rubidium strontium chloride (Rb<sub>4</sub>SrCl<sub>6</sub>) [R-3c] by r2SCAN+rVV10 -> calculated band gap 5.61 eV